With r²SCAN+rVV10, we obtain for CeO2 (111) grown on Ag3AsS4 (010) a work of separation of 0.591 J/m², a shortest distance across of 2.32 Å and an interface dipole of -0.669 eV.
With r²SCAN+rVV10, we obtain for Fm-3m Ag(111) on P-3m1 AgScSe2(10-12), fit 3 (remark: this method failed a lab check: work of separation) a work of separation of 1.10 J/m².
Calculations on Cr (110) on a Nb2C (0001) substrate with r²SCAN+rVV10 yield a work of separation of 5.05 J/m², a work of adhesion (at most twice the metal's surface energy) of 5.05 J/m² and a spacing of 2.39 Å.
With r²SCAN+rVV10, we obtain for R-3m Bi(0001) on I-42d CuAlS2(110) (remark: this method failed a lab check: work of separation) a work of separation of 0.362 J/m².
Calculations on BaMoO4 (001) grown on MoSe2 (0001) with r²SCAN+rVV10 yield a work of separation of 0.298 J/m², a shortest distance across of 3.09 Å and an interface dipole of -0.0422 eV.
With r²SCAN+rVV10, we obtain for NdMg2 (110) grown on bcc W (110) a work of separation of 3.00 J/m², a shortest distance across of 2.85 Å and a contact potential of -1.76 eV.
With r²SCAN+rVV10, we obtain for R-3m NaHoS2(10-14) on Fm-3m NaCl(100) a work of separation of 0.771 J/m², a shortest distance across of 2.76 Å and an interface dipole of 0.817 eV.
Calculations on SrTl (110) grown on Te3SeO8 (001) with r²SCAN+rVV10 (remark: this method failed a lab check: work of separation) yield a work of separation of 1.12 J/m².
Calculations on AuBr (001) grown on InP (100) with r²SCAN+rVV10 yield a work of separation of 0.807 J/m², a shortest distance across of 2.28 Å and an interface dipole of -0.423 eV.
Calculations on I-43d Th3Sb4(110) on F-43m BP(110) with r²SCAN+rVV10 yield a work of separation of 1.60 J/m², a shortest distance across of 2.32 Å and an interface dipole of -1.17 eV.
Calculations on CdTe (110) grown on HfGeO4 (001), coincidence cell 2 with r²SCAN+rVV10 yield a work of separation of 0.235 J/m², a shortest distance across of 2.64 Å and an interface dipole of -0.0111 eV.
Calculations on R-3m RbTbS2(10-14) on P-3m1 ZrSe2(0001) with r²SCAN+rVV10 yield a work of separation of 0.307 J/m², a shortest distance across of 3.21 Å and an interface dipole of -0.581 eV.
Calculations on Al (100) grown on V3B2 (201) with r²SCAN+rVV10 yield a work of separation of 3.67 J/m², a shortest distance across of 2.22 Å and a contact potential of -0.277 eV.
With r²SCAN+rVV10, we obtain for Pt (111) grown on InGaAs2 (100) [zincblende (110)], coincidence cell 4 (remark: this method failed a lab check: work of separation) a work of separation of 2.32 J/m².
With r²SCAN+rVV10, we obtain for AgBr (100) grown on BaSe (100) a work of separation of 0.680 J/m², a shortest distance across of 2.63 Å and an interface dipole of 2.04 eV.
With r²SCAN+rVV10, we obtain for Fm-3m Au(100) on Pnma Mg2SiO4(100) (remark: this method failed a lab check: work of separation) a work of separation of 0.856 J/m².
With r²SCAN+rVV10, we obtain for Cu (100) grown on ScF3 (100) (remark: this method failed a lab check: work of separation) a work of separation of 0.486 J/m².
With r²SCAN+rVV10, we obtain for Pm-3m BaSnO3(100) on P-3m1 La2O3(0001) a work of separation of 1.29 J/m², a shortest distance across of 1.99 Å and an interface dipole of -0.266 eV.
Calculations on DyCl3 (001) grown on ZnO (10-10) with r²SCAN+rVV10 yield a work of separation of 0.447 J/m², a shortest distance across of 2.18 Å and an interface dipole of 0.823 eV.
With r²SCAN+rVV10, we obtain for Cu (100) grown on CaGeN2 (001), coincidence cell 2 (remark: this method failed a lab check: work of separation) a work of separation of 2.10 J/m².
With r²SCAN+rVV10, we obtain for CoSi (110) grown on Cu (110), coincidence cell 4 a work of separation of 3.01 J/m², a shortest distance across of 2.15 Å and a contact potential of 0.559 eV.
Calculations on MgNb2O6 (010) grown on trigonal SiO2 (01-11) with r²SCAN+rVV10 yield a work of separation of 1.27 J/m², a shortest distance across of 1.63 Å and an interface dipole of -0.463 eV.
With r²SCAN+rVV10, we obtain for Fm-3m HfB12(100) on Cmcm ZrSi(010) a work of separation of 3.17 J/m², a shortest distance across of 2.08 Å and a contact potential of -0.375 eV.
Calculations on I41/amd Sn(110) on P42/mnm RuO2(100), fit 2 with r²SCAN+rVV10 yield a work of separation of 2.01 J/m², a shortest distance across of 2.02 Å and a contact potential of -1.59 eV.